| Formula | Case | Theory | Remark | Shortest H–O interatomic distance involving the solute [Å] | Bader charge of the H solute [e] | Voronoi atomic volume of segregated H [Å3] |
|---|---|---|---|---|---|---|
| interstitial H at the (011) twin boundary in monoclinic HfO2 | most stable site, charge +1, one solute atom per 1.13 nm² | DFT-r2SCAN | no finite-size charge correction; the two grains differ in potential | 0.97 | 0.59 | 8.1 |